First-principles data

Within r²SCAN, a neutral Si vacancy (next to 5 Hf, 1 Mo and 3 Ta) in Hf2TaMoSi2 (Pmn21) (24-atom cell) is found to have an avg. 1NN radial relaxation around the defect (+ outward, − inward) of -0.028 angstrom and a largest displacement of a host atom of 0.171 angstrom.
The neutral V_S defect in LiSSeTl (I2_12_12_1) (32-atom simulation cell) was studied in HSE06, where its avg. 1NN radial relaxation around the defect (+ outward, − inward) equals 0.097 angstrom and its largest displacement of a host atom equals 0.670 angstrom.
The neutral V_O defect (site 3 of 4) in BaO8P2Th (C2/c) (48-atom simulation cell) was studied in HSE06, where its avg. 1NN radial relaxation around the defect (+ outward, − inward) equals -0.181 angstrom and its largest displacement of a host atom equals 0.225 angstrom.
The neutral V_P defect in Cs2NiP2S6 (P2_1/c) (44-atom simulation cell) was studied in HSE06, where its avg. 1NN radial relaxation around the defect (+ outward, − inward) equals -0.651 angstrom and its largest displacement of a host atom equals 2.159 angstrom.
Within r²SCAN, the neutral V_Ru defect in Ga2PtRu (P4/mmm) (32-atom simulation cell) (remark: doubtful: the result may have an error that comes from the set-up or the analysis) is found to have an avg. 1NN radial relaxation around the defect (+ outward, − inward) of -0.040 angstrom.
The neutral V_Zn defect in ordered Hf0.5Zr0.5Zn2 (F-43m) (24-atom simulation cell) was studied in r²SCAN, where its avg. 1NN radial relaxation around the defect (+ outward, − inward) equals -0.050 angstrom and its largest displacement of a host atom equals 0.052 angstrom.
The neutral V_P defect (site 2 of 6) in AsIn8P6Sb (Pm) (32-atom simulation cell) was studied in r²SCAN, where its avg. 1NN radial relaxation around the defect (+ outward, − inward) equals -0.183 angstrom and its largest displacement of a host atom equals 0.860 angstrom.
The neutral V_Al defect (next to 6 Al, 2 Pt and 6 Rh) in Al6PtRh5 (Cmmm) (36-atom simulation cell) was studied in r²SCAN, where its avg. 1NN radial relaxation around the defect (+ outward, − inward) equals -0.014 angstrom and its largest displacement of a host atom equals 0.070 angstrom.
Within r²SCAN, the neutral Ti_Al defect in AlN2Ti (I-42d) (32-atom simulation cell) is found to have an avg. 1NN radial relaxation around the defect (+ outward, − inward) of 0.122 angstrom and a largest displacement of a host atom of 0.125 angstrom.
The neutral As_Cu defect (4-fold site) in As4Ba2Cu3Mg (P-4m2) (30-atom simulation cell) was studied in r²SCAN, where its avg. 1NN radial relaxation around the defect (+ outward, − inward) equals 0.218 angstrom and its largest displacement of a host atom equals 0.276 angstrom.
Within r²SCAN, the neutral V_Ca defect in CaCo4La (F-43m) (24-atom simulation cell) is found to have an avg. 1NN radial relaxation around the defect (+ outward, − inward) of 0.027 angstrom and a largest displacement of a host atom of 0.615 angstrom.
The neutral V_Sb defect in AuPd6Sb2 (C2/m) (36-atom simulation cell) was studied in r²SCAN, where its avg. 1NN radial relaxation around the defect (+ outward, − inward) equals -0.058 angstrom and its largest displacement of a host atom equals 0.525 angstrom.
The neutral V_Ga defect in Ga2LaSc (Fm-3m) (32-atom simulation cell) was studied in r²SCAN, where its avg. 1NN radial relaxation around the defect (+ outward, − inward) equals -0.025 angstrom and its largest displacement of a host atom equals 0.088 angstrom.
Within r²SCAN, the neutral Cu_As defect (4-fold site) in As4Ca3Cu2Ni2 (P-3m1) (33-atom simulation cell) is found to have an avg. 1NN radial relaxation around the defect (+ outward, − inward) of 0.178 angstrom and a largest displacement of a host atom of 0.251 angstrom.
The neutral V_Ni defect (site 2 of 3) in Ir3Ni5 (Cmmm) (32-atom simulation cell) was studied in r²SCAN, where its avg. 1NN radial relaxation around the defect (+ outward, − inward) equals -0.028 angstrom and its largest displacement of a host atom equals 0.035 angstrom.
A neutral As-on-Ga antisite in GaAl3N2As2 (P3m1) (32-atom cell) was studied in r²SCAN (remark: doubtful: the result may have an error that comes from the set-up or the analysis), where its avg. 1NN radial relaxation around the defect (+ outward, − inward) equals 0.186 angstrom.